DFT results

r2SCAN run on ScInGa2Se6 (space group #164), neutral Ga-on-Sc antisite defect, cell size N_atoms = 40 finished: N(E) within ~0.4 eV of E_F = 0.253 states/eV per atom
PET-OMAD-S+D3(BJ) (machine-learned potential) run on InGaSe2 (space group #160), 2D form, 3 layers thick finished: cleavage energy E_cl = 0.50 J/m^2